| Compound | Space group | Case | Method | Remark | Calculated energy gap [eV] |
|---|---|---|---|---|---|
| Ni₆SnSe₂ | I4mm | (100) facet, thickness t = 7.3 Å | SOGGA | - | 0.00 |
| BaCaCdAs₂ | Cmc2₁ | - | r2SCAN+D3(BJ)-ATM | - | 1.08 |
| NaMg₂AlS₄ | I4̄2m | (100) facet, thickness t = 15.0 Å | WC | - | 2.14 |
| Hf₃Te₂ | I4/mmm | - | DFT-LDA | - | 0.00 |
| BaScAuS3 | P21/m | - | r2SCAN+rVV10 | - | 0.39 |
| ZrW2MoSe5S3 | Pm | - | GFN1-xTB (tight binding) | doubtful: it relaxed to a cell whose proportions differ from the given one's by over 8% | 0.00 |
| Ti₃AsSe₃ | P6₃/m | (0001) facet, thickness t = 8.8 Å | HSE06 hybrid DFT | - | 0.00 |
| Co₂Ge₃O₈ | C2/m | (110) facet, thickness t = 14.7 Å | r2SCAN meta-GGA | - | 1.48 |